Simulation summary

[r2SCAN] ScGa3O6 (space group R-3), R-3 order with 50% unlike pairs: average electron effective mass = 0.32 mₑ
[HSE06] Mg3AsH3 (space group Pm-3m): computed band gap = 2.76 eV
[r2SCAN] ordered W0.5Mo0.5O3 (space group Imma), +1.5% uniaxial strain along [010]: lattice constant a = 7.496 Å, unit-cell parameter b = 7.599 Å, unit cell dimension c = 7.975 Å, calculated density = 5.494 g/cc, average nearest-neighbour interatomic distance = 1.819 Å, min. Mo–1NN distance = 1.723 Å
[PBE] CoTiSr2O6 (space group P4/mmm): net magnetization = 0.14 μB per atom